According to r2SCAN, Mg5Ag4Ge (P4/mmm) has a width of hyperbolic range of 0.00 eV and a mean interband ε2 from 800 to 2500 nm of 37. According to r2SCAN, tetragonal TiTa2Mn3 (P4/mmm, No. 123) has a mean interband ε2 from 800 to 2500 nm of 18. At the r2SCAN level, cubic MnCoIrGa (F-43m, No. 216) shows an electrons per atom (filled shells, Ga 4s) of 1.2, a band centre from the Fermi level (filled shells, Ga 4s) of -7.87 eV, an electrons per atom (filled shells, Ga 4p) of 2.6 and a band centre from the Fermi level (filled shells, Ga 4p) of -4.32 eV. At the r2SCAN level, monoclinic Sc8Co2Bi (C2/m, No. 12) shows an electrons per atom (filled shells, Sc 3d) of 1.9, a band centre from the Fermi level (filled shells, Sc 3d) of -1.42 eV, an electrons per atom (filled shells, Co 3d) of 7.9, a band centre from the Fermi level (filled shells, Co 3d) of -2.03 eV, an electrons per atom (filled shells, Bi 6s) of 1.7 and a band centre from the Fermi level (filled shells, Bi 6s) of -11.69 eV. At the r2SCAN+rVV10 level, rhombohedral Rb3CePu3S8 (R-3m, No. 166) shows a field gradient Vzz (Rb) of -5.22 ×10²¹ V/m², a field gradient's asymmetry (Rb) of 0.50, a quadrupole coupling size (Rb) of 16.9 MHz and a highest NQR line (Rb) of 8.77 MHz. According to r2SCAN, orthorhombic LaSiF (Cmcm, No. 63) has a mean Bader basin volume (La) of 20.5 Å³, a mean Bader basin volume (Si) of 24.7 Å³ and a mean Bader basin volume (F) of 12.9 Å³. According to r2SCAN, orthorhombic ZrPdAs (Pmmn, No. 59) has an absorption of a small sphere in water (400 to 700 nm) of 12 μm²/μm³ and an absorption of a small sphere in water (700 to 1350 nm) of 5.1 μm²/μm³. According to r2SCAN, orthorhombic Pd6CuZn2 (Fmmm, No. 69) has a field gradient Vzz (Cu) of -1.18 ×10²¹ V/m², a field gradient's asymmetry (Cu) of 0.08, a quadrupole coupling size (Cu) of 6.27 MHz, a highest NQR line (Cu) of 3.14 MHz, a field gradient Vzz (Zn) of -0.78 ×10²¹ V/m² and a field gradient's asymmetry (Zn) of 0.22. According to r2SCAN, tetragonal Sc4NiBi2 (I4/mcm, No. 140) has a permittivity at 633 nm (ε1) of 3.6 and a permittivity at 633 nm (ε2) of 14. According to r2SCAN, monoclinic Hf3TiV8 (Cm, No. 8) has a states at Fermi level with spin-orbit coupling of 1.45 per eV per atom and a cohesive energy with spin-orbit coupling of 4.93 eV/atom. At the r2SCAN level, triclinic Bi6Ti3MoO18 (P1, No. 1) shows an elastic constant (C11) of 179 GPa, an elastic constant (C12) of 9.7 GPa, an elastic constant (C13) of 58.0 GPa, an elastic constant (C22) of 146 GPa, an elastic constant (C23) of 42.3 GPa and an elastic constant (C33) of 106 GPa. At the r2SCAN shifted to the HSE06 gap level, rhombohedral Li6AmO6 (R-3m, No. 166) shows a refractive index at long wavelengths of 1.88, an electronic permittivity of 3.55, a refractive index at 589 nm of 1.95, a birefringence at long wavelengths of 0.117, a birefringence at 589 nm of 0.145 and an onset of direct absorption at 1 per μm of 3.15 eV. According to HSE06, trigonal GaAlVF6 (P312, No. 149) has a sizes of the largest moments within atomic spheres (V) of 2.29 μB. According to HSE06, triclinic C20H24N2O6S2 (P-1, No. 2) has a theoretical band gap of 4.86 eV. At the HSE06 level, Na4Sn3F10 (C2/c) shows a theoretical band gap of 4.22 eV. According to r2SCAN, orthorhombic MnFe5 (Cmmm, No. 65) has a mean interband ε2 from 800 to 2500 nm of 25. At the r2SCAN level, monoclinic MgV4Se8 (C2/m, No. 12) shows a density of 5.18 g/cm³. According to r2SCAN, cubic MoSCl (F-43m, No. 216) has a r2SCAN gap without the coupling of 1.10 eV. At the r2SCAN level, rhombohedral antimony sulfate (R-3c, No. 167) shows an electrons per atom (filled shells, Sb 5s) of 1.7, a band centre from the valence band top (filled shells, Sb 5s) of -6.38 eV, an electrons per atom (filled shells, Sb 5p) of 1.4, a band centre from the valence band top (filled shells, Sb 5p) of -5.42 eV, an electrons per atom (filled shells, S 3p) of 1.2 and a band centre from the valence band top (filled shells, S 3p) of -6.93 eV. At the r2SCAN level, tetragonal HfTi3Mn4 (P4/mmm, No. 123) shows an electrons per atom (filled shells, Hf 5d) of 3.3, a band centre from the Fermi level (filled shells, Hf 5d) of -2.14 eV, an electrons per atom (filled shells, Ti 3d) of 2.9, a band centre from the Fermi level (filled shells, Ti 3d) of -1.58 eV, an electrons per atom (filled shells, Mn 3d) of 5.8 and a band centre from the Fermi level (filled shells, Mn 3d) of -2.25 eV. According to r2SCAN, cubic Cs2AgPbF6 (Fm-3m, No. 225) has an electrons per atom (filled shells, Cs 5p) of 5.9, a band centre from the Fermi level (filled shells, Cs 5p) of -7.31 eV, an electrons per atom (filled shells, Ag 4d) of 9.6, a band centre from the Fermi level (filled shells, Ag 4d) of -2.08 eV, an electrons per atom (filled shells, Pb 6s) of 1.6 and a band centre from the Fermi level (filled shells, Pb 6s) of -5.93 eV. According to r2SCAN+rVV10, tetragonal Cs2Yb2AsP (P4mm, No. 99) has a theoretical band gap with spin-orbit coupling of 0.00 eV. According to r2SCAN, La2Pt3SnGe4 (P-4m2) has a colour CIELAB (L*) of 77, a colour CIELAB (a*) of 1, a colour CIELAB (b*) of 2 and a colour CIELAB (C*) of 3. At the r2SCAN level, KEuP4O12 (P21) shows an elastic constant (C44) of 28.8 GPa, an elastic constant (C55) of 51.0 GPa, an elastic constant (C66) of 40.7 GPa, an elastic constant (C15) of -7.8 GPa, an elastic constant (C25) of -11.1 GPa and an elastic constant (C35) of 1.4 GPa. According to r2SCAN, orthorhombic W4BeB3 (Pmm2, No. 25) has a mean Bader charge (W) of 0.49 e, a mean Bader charge (Be) of 1.46 e and a mean Bader charge (B) of -1.14 e. According to r2SCAN, orthorhombic Co3Pt2 (Fdd2, No. 43) has a resistivity times mean free path along worst axis of 18.0 ×10⁻¹⁶ Ω m² and a spin polarisation of current of 86 %. According to r2SCAN, orthorhombic Sc4TeSe3 (Pmmm, No. 47) has a colour CIELAB (L*) of 63, a colour CIELAB (a*) of 21, a colour CIELAB (b*) of 39 and a colour CIELAB (C*) of 44. At the r2SCAN level, cubic LaYCuGa (F-43m, No. 216) shows an interband ε2 (3 eV) of 14 and an interband ε2 (5 eV) of 8.7. According to HSE06, monoclinic Na2Cd(SeO4)2·2H2O (P21/c, No. 14) has a theoretical least direct gap of 5.24 eV and a theoretical band gap with spin-orbit coupling of 5.14 eV. According to r2SCAN, Co3CrSe4 (P-43m) has an electrons per atom (filled shells, Co 3d) of 7.6, a band centre from the valence band top (filled shells, Co 3d) of -2.57 eV, an electrons per atom (filled shells, Cr 3d) of 5.1, a band centre from the valence band top (filled shells, Cr 3d) of -2.22 eV, an electrons per atom (filled shells, Se 4p) of 4.6 and a band centre from the valence band top (filled shells, Se 4p) of -3.76 eV. At the r2SCAN level, cubic HfMnCo2 (Fm-3m, No. 225) shows a volume of 13.8 Å³/atom. According to r2SCAN, orthorhombic Sc2ZrAs (Cmcm, No. 63) has a field gradient Vzz (Zr) of -8.27 ×10²¹ V/m², a field gradient's asymmetry (Zr) of 0.31, a quadrupole coupling size (Zr) of 35.2 MHz, a highest NQR line (Zr) of 10.4 MHz, a field gradient Vzz (As) of -3.66 ×10²¹ V/m² and a field gradient's asymmetry (As) of 0.00.